Computed values

Q: What does DFT (r2SCAN) give for Ru substituting for Ni at the coincidence interface of NiAl(110) with Ta-terminated WC-type TaN(0001) (most stable site, one solute atom per 1.51 nm², matched at 13:20 surface cells, rotated by 16.1°, TaN strained by 1.5% and -0.6%) (remark: an idealized interface, with no sites tried inside the TaN)?
A: The distance between the ruthenium solute and its closest aluminum neighbor is 2.48 Å, the distance between the ruthenium solute and its closest tantalum neighbor is 2.65 Å, the distance between the ruthenium solute and its closest nickel neighbor is 2.85 Å and the Voronoi polyhedral volume of the Ru solute atom is 13.8 Å3.